Formula	Space group	Theory	Bulk modulus [GPa]
C15 HfW$_{2}$	-	DFT (PBEsol)	234
Ta2CsSe4	Pmm2	r2SCAN meta-GGA	44